SrCaZrPbO6 (space group R3) (-0.8% uniaxial strain along [1-100]) was studied in DFT (PBEsol), where its energy difference ΔE with respect to the unstrained lattice equals 0.484 meV/atom and its uniaxial stress (+ tensile, − compressive) equals -1.391 GPa.
Cu1 Ni2 Y2 (space group Immm) was studied in HSE06 hybrid DFT, where its B0 equals 90 GPa.
Within HISS, Ta3Nb3As3Sb2P (space group C2) (at 2 GPa) is found to have a theoretical band-gap energy of 0.00 eV.
Y2Sc2O (space group P4/mmm) was studied in DFT (PBEsol), where its electrical resistivity at 300 K equals 44.5 μΩ cm.
Ge1 O2 (space group I4_1/amd) was studied in r2SCAN meta-GGA (remark: without LO-TO splitting), where its highest-frequency Γ mode without LO–TO splitting equals 829 cm^-1. In experiments on Ge1 O2 (rutile, P42/mnm), the highest zone-centre phonon is 870 cm⁻¹ (B2g Raman).
Cu4 Ni1 Pd1 (space group P4/mmm) was studied in DFT-LDA, where its formation energy equals -0.02 eV per atom.
tetragonal YNbO4 (space group I4_1/a) was studied in r2SCAN meta-GGA, where its cell length a equals 5.198 angstrom, its c-axis lattice parameter equals 10.98 angstrom, its mass density equals 5.502 g/cc, its average nearest-neighbor distance ⟨dNN⟩ equals 1.951 angstrom, its shortest center-to-vertex distance in the O coordination polyhedron equals 1.873 angstrom and its distance from oxygen to the furthest atom in its first coordination sphere equals 1.873 angstrom. In experiments on YNbO4 (I41/a), a = 5.16, c = 10.91 Å (scheelite) and the density is 5.7 g/cm³ (fergusonite, tetragonal, natural mineral).
Within DFT-LDA, HfZrMoCo (space group P4mm) (remark: doubtful: it includes the strain energy of another functional's geometry) is found to have a formation energy of -0.17 eV per atom.
S1 Se1 Te1 Zn3 (space group Cm) (+1.12% shear deformation between [001] and [010]) was studied in DFT (PBEsol), where its energy difference ΔE with respect to the unstrained lattice equals 0.349 meV/atom and its τ_shear equals 0.435 GPa.
Ni2 Pt1 W1 (space group I-4m2) was studied in WC, where its DOS near EF (about ±0.2 eV) equals 0.669 states/eV per atom and its average vF equals 3.117 10⁵ m/s.
Au1 N1 Ti3 (space group Pm-3m) (+3% (001) biaxial strain) was studied in HSE06 hybrid DFT (remark: without LO-TO splitting), where its highest-frequency Γ mode without LO–TO splitting equals 713 cm^-1.
Within r2SCAN meta-GGA, ordered GaAs0.5Sb0.5 (space group P-4m2) (+2.25% (001) biaxial strain) is found to have an ε⊥ (normal to the (001) plane) of -2.006 %.